Computed values

With ωB97M-V//r2SCAN+rVV10, we obtain for the etch step *Al + *OH + HF(g) + HF(g) → *Al-F + HF(g) + H2O(g) (HF turning OH into H2O, with a second HF as the proton's relay) on a-Al2O3 surface, OH coverage 7.2 nm⁻² (cell area 1.11 nm²) (remark: not checked against measurements; one patch of a glass that a learned potential made; other bonds change too; the surface is metastable, as it has a lower form) a co-adsorption energy of both molecules before reaction (negative if bound) of -1.50 eV.

With RPBE//r2SCAN+rVV10, we obtain for the etch step (*O)3SiCl + HF(g) + NH3(g) → (*O)3SiF + HCl(g) + NH3(g) (HF replacing Cl, with NH3 as the proton's relay) on Cl-terminated α-cristobalite SiO2(101) (4.9 Cl nm⁻²) (in-plane cell area of 1.63 nm²) (remark: not checked against measurements) a co-adsorption energy of the two reactant molecules (negative if bound) of -0.25 eV and an E_rxn (non-interacting products minus non-interacting reactants) of -0.59 eV.

Calculations on the reaction N-MoCl4* + NH3 + NH3 → N-MoCl3(NH2)* + NH3·HCl (co-reactant's ligand exchange; following N-H* + MoCl5 → N-MoCl4* + HCl; the grafted Mo is bonded to one N of the surface; one surface proton has also moved) on β-Si3N4(0001) with 6.0 surface NH2 and 6.0 surface NH species per square nanometre (surface supercell of 1.50 nm²) with r2SCAN+rVV10 (remark: not checked against measurements) yield a co-adsorption energy of both molecules before reaction, negative if bound of -1.35 eV and a reaction energy from separated reactants to adsorbed products, before desorption of -0.74 eV.

With HSE06-D3(BJ)//r2SCAN+rVV10 with a ωB97M-V cluster correction, we obtain for the etch step (*Ge)2(*GeH)GeH + H2O(g) + H2O(g) → (*Ge)(*GeH)GeH(OH) + *GeH + H2O(g) (H2O breaking the Ge-Ge back bond, with a second H2O as the proton's relay) on H/Ge(100)-(2×1) with H-Ge-Ge-H dimers (in-plane cell area of 1.28 nm²) (remark: not checked against measurements) a co-adsorption energy of the two reactant molecules (negative if bound) of -0.62 eV, an E_rxn (non-interacting products minus non-interacting reactants) of 0.77 eV, a reaction energy from separated reactants to adsorbed products of 0.37 eV and a desorption energy of the gas-phase product of 0.40 eV.